Computed values

vacancy-compensated Lu-doped HfO2 in the antipolar Pbca structure, 18.8% Lu on cation sites, 4.69% V_O on O sites, no applied stress, one SQS realization with cell contents Hf26Lu6O61 by r²SCAN+rVV10 => effective coordination number around Lu 6.6, average bond distance of Lu to its bonded neighbors 2.252 Å, effective coordination number around Hf 6.6, average bond distance of Hf to its bonded neighbors 2.124 Å, effective coordination number around O 3.4, average bond distance of O to its bonded neighbors 2.142 Å
Lu/Ta co-doped tetragonal Hf0.5Zr0.5O2 (P42/nmc) with 6.25% Lu and 6.25% Ta on the cation sites, no applied stress, one SQS realization with cell contents Hf14Zr14Lu2Ta2O64 by r²SCAN+rVV10 => effective coordination number around Lu 7.6, average bond distance of Lu to its bonded neighbors 2.275 Å, effective coordination number around Hf 6.5, average bond distance of Hf to its bonded neighbors 2.134 Å, effective coordination number around Zr 6.7, average bond distance of Zr to its bonded neighbors 2.154 Å
Lu-substituted m-phase Hf0.5Zr0.5O2 (P21/c) with a Lu cation fraction of 18.8% and a compensating O-vacancy fraction of 4.69%, no applied stress, one SQS realization with cell contents Hf13Zr13Lu6O61 by r²SCAN+rVV10 (remark: the monoclinic phase is strongly distorted) => effective coordination number around Lu 6.5, average bond distance of Lu to its bonded neighbors 2.234 Å, effective coordination number around Hf 6.4, average bond distance of Hf to its bonded neighbors 2.113 Å, effective coordination number around Zr 6.4, average bond distance of Zr to its bonded neighbors 2.132 Å
tetragonal (P42/nmc) HfO2 with Lu on 3.12% of the cation sites and Nb on 3.12% of the cation sites, stress-free, one quasi-random Hf30LuNbO64 cell by r²SCAN+rVV10 => effective coordination number around Lu 7.5, average bond distance of Lu to its bonded neighbors 2.263 Å, effective coordination number around Hf 6.6, average bond distance of Hf to its bonded neighbors 2.138 Å, effective coordination number around Nb 4.3, average bond distance of Nb to its bonded neighbors 1.918 Å
(Lu, Nb) co-doped monoclinic HfO2 (P21/c) with 6.25% Lu and 6.25% Nb on the cation sites, no applied stress, one SQS realization with cell contents Hf28Lu2Nb2O64 by r²SCAN+rVV10 => effective coordination number around Lu 6.7, average bond distance of Lu to its bonded neighbors 2.214 Å, effective coordination number around Hf 6.7, average bond distance of Hf to its bonded neighbors 2.126 Å, effective coordination number around Nb 6.5, average bond distance of Nb to its bonded neighbors 2.043 Å
(Lu, Ta) co-doped monoclinic HfO2 (P21/c) with 3.12% Lu and 3.12% Ta on the cation sites, no applied stress, one SQS realization with cell contents Hf30LuTaO64 by r²SCAN+rVV10 => effective coordination number around Lu 6.8, average bond distance of Lu to its bonded neighbors 2.216 Å, effective coordination number around Hf 6.7, average bond distance of Hf to its bonded neighbors 2.126 Å, effective coordination number around Ta 6.6, average bond distance of Ta to its bonded neighbors 2.043 Å
Lu-substituted m-phase ZrO2 (P21/c) with a Lu cation fraction of 6.25% and a compensating O-vacancy fraction of 1.56%, 0% biaxial strain relative to the polar phase's (001) plane, lowest-energy orientation for this phase, one Zr30Lu2O63 SQS cell by r²SCAN+rVV10 => effective coordination number around Lu 6.3, average bond distance of Lu to its bonded neighbors 2.205 Å, effective coordination number around Zr 6.6, average bond distance of Zr to its bonded neighbors 2.139 Å, effective coordination number around O 3.4, average bond distance of O to its bonded neighbors 2.142 Å